| Crystal | Case | Functional | Remark | Result |
|---|---|---|---|---|
| 3-layer WSe2 with mixed 3R/2H stacking (AbA BcB CbC) | stacking sequence read from the bottom up, capital letters denote anions | rev-vdW-DF2 | not checked against measurements | difference in mean electrostatic potential at the atomic sites (layer 2 minus layer 1, counted from the bottom) -42.0 mV; difference in mean electrostatic potential at the atomic sites (layer 3 minus layer 2, counted from the bottom) -10.8 mV |
| 5-layer stack of MoS2 in AbA BcB CaC AcA BaB stacking | stacking sequence read from the bottom up, capital letters denote anions | optB86b-vdW | not checked against measurements | difference in mean electrostatic potential at the atomic sites (layer 2 minus layer 1, counted from the bottom) -50.2 mV; difference in mean electrostatic potential at the atomic sites (layer 3 minus layer 2, counted from the bottom) -59.3 mV; difference in mean electrostatic potential at the atomic sites (layer 4 minus layer 3, counted from the bottom) -0.1 mV; difference in mean electrostatic potential at the atomic sites (layer 5 minus layer 4, counted from the bottom) 50.2 mV |
| 5-layer stack of BN in Ab Ca Ac Cb Bc stacking | stacking sequence read from the bottom up, capital letters denote anions | optB86b-vdW | not checked against measurements | difference in mean electrostatic potential at the atomic sites (layer 2 minus layer 1, counted from the bottom) -114.5 mV; difference in mean electrostatic potential at the atomic sites (layer 3 minus layer 2, counted from the bottom) 1.1 mV; difference in mean electrostatic potential at the atomic sites (layer 4 minus layer 3, counted from the bottom) 139.4 mV; difference in mean electrostatic potential at the atomic sites (layer 5 minus layer 4, counted from the bottom) -19.3 mV |
| AbA-CaC-AbA-BaB stacking polytype of 4-layer WS2 | stacking sequence read from the bottom up, capital letters denote anions | rev-vdW-DF2 with spin-orbit coupling | not checked against measurements | difference in mean electrostatic potential at the atomic sites (layer 2 minus layer 1, counted from the bottom) 67.9 mV; difference in mean electrostatic potential at the atomic sites (layer 3 minus layer 2, counted from the bottom) -60.4 mV; difference in mean electrostatic potential at the atomic sites (layer 4 minus layer 3, counted from the bottom) -9.1 mV |
| 4-layer stack of H-MoTe2 in AbA BcB CbC AcA stacking | stacking sequence read from the bottom up, capital letters denote anions | rev-vdW-DF2 | not checked against measurements | difference in mean electrostatic potential at the atomic sites (layer 2 minus layer 1, counted from the bottom) -45.4 mV; difference in mean electrostatic potential at the atomic sites (layer 3 minus layer 2, counted from the bottom) 0.0 mV; difference in mean electrostatic potential at the atomic sites (layer 4 minus layer 3, counted from the bottom) 45.4 mV |
| 4-layer stack of InSe in AbbA CaaC AccA CaaC stacking | stacking sequence read from the bottom up, capital letters denote anions | HSE06 on r²SCAN+rVV10 geometries | not checked against measurements | difference in mean electrostatic potential at the atomic sites (layer 2 minus layer 1, counted from the bottom) 12.6 mV; difference in mean electrostatic potential at the atomic sites (layer 3 minus layer 2, counted from the bottom) -1.1 mV; difference in mean electrostatic potential at the atomic sites (layer 4 minus layer 3, counted from the bottom) -12.8 mV |
| 4L-MoSe2 (AbA CaC AbA BcB) | stacking sequence read from the bottom up, capital letters denote anions | optB86b-vdW | not checked against measurements | difference in mean electrostatic potential at the atomic sites (layer 2 minus layer 1, counted from the bottom) 58.0 mV; difference in mean electrostatic potential at the atomic sites (layer 3 minus layer 2, counted from the bottom) -50.3 mV; difference in mean electrostatic potential at the atomic sites (layer 4 minus layer 3, counted from the bottom) -60.0 mV |
| a 4-layer stack of GaS in AbbA BccB AbbA BccB stacking | sites lettered from the bottom, anions in capitals | optB86b-vdW | not checked against measurements | difference in mean electrostatic potential at the atomic sites (layer 2 minus layer 1, counted from the bottom) -8.2 mV; difference in mean electrostatic potential at the atomic sites (layer 3 minus layer 2, counted from the bottom) 15.9 mV; difference in mean electrostatic potential at the atomic sites (layer 4 minus layer 3, counted from the bottom) -23.2 mV |
| 3-layer stack of GaSe in AbbA CaaC AccA stacking | stacking sequence read from the bottom up, capital letters denote anions | r²SCAN+rVV10 | not checked against measurements | difference in mean electrostatic potential at the atomic sites (layer 2 minus layer 1, counted from the bottom) 25.8 mV; transferred electron density Δn from layer 1 (lower) to layer 2 (upper) -0.71 ×10¹² cm⁻²; difference in mean electrostatic potential at the atomic sites (layer 3 minus layer 2, counted from the bottom) -8.1 mV; transferred electron density Δn from layer 2 (lower) to layer 3 (upper) 0.08 ×10¹² cm⁻² |